First-principles data

Task: estimate the r2SCAN+rVV10 result for Er-doped wurtzite AlN with Er on 25% of cation sites (zero pressure, single Al₃₆Er₁₂N₄₈ SQS realization, uniform (no nucleation or domain walls) switching through the layered hexagonal structure) (remark: this method missed its lab check; real films switch at far lower fields).
Answer: intrinsic coercive field from the path's steepest slope (forward) 26.6 MV/cm and intrinsic coercive field from the path's steepest slope (backward) 24.1 MV/cm

Q: What does LDA give for polar orthorhombic (Pca2_1) HfO₂, Al on 3.12% of cation sites, Gd on 3.12% of cation sites, compensating O vacancies on 1.56% of O sites (zero stress, one Hf₃₀AlGdO₆₃ SQS supercell, coherent switching, oxygen moving across the cation planes, Pbcm pathway) (remark: the same calculation in r2SCAN+rVV10 missed its lab check; real films switch at far lower fields)?
A: The intrinsic coercive field from the path's steepest slope (forward) is 16.7 MV/cm and the intrinsic coercive field from the path's steepest slope (backward) is 16.2 MV/cm.

Task: estimate the r2SCAN+rVV10 result for Y/Ta co-substituted Pca2₁ ZrO₂ (Y on 6.25% of cation sites, Ta on 6.25% of cation sites) (σ = 0, Zr₂₈Y₂Ta₂O₆₄ SQS (one configuration), homogeneous P reversal through P4_2/nmc) (remark: this method missed its lab check; real films switch at far lower fields).
Answer: intrinsic coercive field from the path's steepest slope (forward) 10.6 MV/cm and intrinsic coercive field from the path's steepest slope (backward) 9.3 MV/cm

Task: estimate the LDA result for vacancy-compensated Mg-doped Pca2₁ ZrO₂, Mg on 9.38% of cation sites and vacancies on 4.69% of O sites (zero stress, one Zr₂₉Mg₃O₆₁ SQS supercell, coherent switching, oxygen moving across the cation planes, Pbcm pathway) (remark: the same calculation in r2SCAN+rVV10 missed its lab check; a more distorted form of the stress-free polar phase is lower; real films switch at far lower fields).
Answer: intrinsic coercive field from the path's steepest slope (forward) 17.2 MV/cm and intrinsic coercive field from the path's steepest slope (backward) 11.7 MV/cm

Q: What does r²SCAN give for polar orthorhombic (Pca21) HfO2 with Ce on 6.25% of the cation sites, with the dopants filling adjacent cation planes in turn, normal to the polar phase's b axis (stress-free, Hf30Ce2O64 cell, uniform polarization reversal through the tetragonal structure) (remark: the same calculation in r2SCAN+rVV10 missed its lab check; real films switch at far lower fields)?
A: The intrinsic coercive field from the path's steepest slope (forward) is 17.6 MV/cm and the intrinsic coercive field from the path's steepest slope (backward) is 17.7 MV/cm.

Q: What does LDA give for polar orthorhombic (Pca2_1) HfO₂, Al on 6.25% of cation sites, Ti on 3.12% of cation sites, compensating O vacancies on 1.56% of O sites (zero stress, one Hf₂₉Al₂TiO₆₃ SQS supercell, coherent switching, oxygen moving across the cation planes, Pbcm pathway) (remark: the same calculation in r2SCAN+rVV10 missed its lab check; real films switch at far lower fields)?
A: The intrinsic coercive field from the path's steepest slope (forward) is 19.0 MV/cm and the intrinsic coercive field from the path's steepest slope (backward) is 16.2 MV/cm.

Task: estimate the GGA-PBEsol result for wurtzite GaN with 8.33% Zn and 8.33% Si on the cation sublattice (zero pressure, single Ga₄₀Zn₄Si₄N₄₈ SQS realization, uniform (no nucleation or domain walls) switching through the layered hexagonal structure) (remark: the same calculation in r2SCAN+rVV10 missed its lab check; real films switch at far lower fields).
Answer: intrinsic coercive field from the path's steepest slope (forward) 39.2 MV/cm and intrinsic coercive field from the path's steepest slope (backward) 40.2 MV/cm

Task: estimate the r2SCAN+rVV10 result for vacancy-compensated Ca-doped Pca2₁ Hf₀.₅Zr₀.₅O₂, Ca on 9.38% of cation sites and vacancies on 4.69% of O sites (zero stress, one Zr₁₅Hf₁₄Ca₃O₆₁ SQS supercell, coherent switching, oxygen moving across the cation planes, Pbcm pathway) (remark: this method missed its lab check; a more distorted form of the stress-free polar phase is lower; real films switch at far lower fields).
Answer: intrinsic coercive field from the path's steepest slope (forward) 21.9 MV/cm and intrinsic coercive field from the path's steepest slope (backward) 18.5 MV/cm

Task: estimate the r2SCAN+rVV10 result for Ga-doped wurtzite Al₀.₇₅Sc₀.₂₅N with Ga on 16.7% of cation sites (uniform switching path through layered-hexagonal, (0001) film, ε_biax = +3%, one quasirandom Al₂₈Sc₁₂Ga₈N₄₈ cell) (remark: this method missed its lab check; real films switch at far lower fields).
Answer: intrinsic coercive field from the path's steepest slope (forward) 17.3 MV/cm and intrinsic coercive field from the path's steepest slope (backward) 16.9 MV/cm

Q: What does r²SCAN give for In/Ta co-substituted Pca2₁ HfO₂ (In on 6.25% of cation sites, Ta on 6.25% of cation sites) (zero stress, one Hf₂₈In₂Ta₂O₆₄ SQS supercell, coherent switching, oxygen moving across the cation planes, Pbcm pathway) (remark: the same calculation in r2SCAN+rVV10 missed its lab check; real films switch at far lower fields)?
A: The intrinsic coercive field from the path's steepest slope (forward) is 18.3 MV/cm and the intrinsic coercive field from the path's steepest slope (backward) is 18.0 MV/cm.

Task: estimate the GGA-PBEsol result for Zn₀.₆₇Mg₀.₃₃O in the wurtzite structure with 2.08% of its O atoms removed without charge compensation (zero pressure, single Zn₃₂Mg₁₆O₄₇ SQS realization, uniform (no nucleation or domain walls) switching through the layered hexagonal structure) (remark: the same calculation in r2SCAN+rVV10 missed its lab check; real films switch at far lower fields).
Answer: intrinsic coercive field from the path's steepest slope (forward) 13.1 MV/cm and intrinsic coercive field from the path's steepest slope (backward) 12.9 MV/cm

Q: What does GGA-PBEsol give for wurtzite AlN with 25% Mg and 25% Hf on the cation sublattice (zero pressure, single Al₂₄Mg₁₂Hf₁₂N₄₈ SQS realization, uniform (no nucleation or domain walls) switching through the layered hexagonal structure) (remark: the same calculation in r2SCAN+rVV10 missed its lab check; real films switch at far lower fields)?
A: The intrinsic coercive field from the path's steepest slope (forward) is 4.3 MV/cm and the intrinsic coercive field from the path's steepest slope (backward) is 5.0 MV/cm.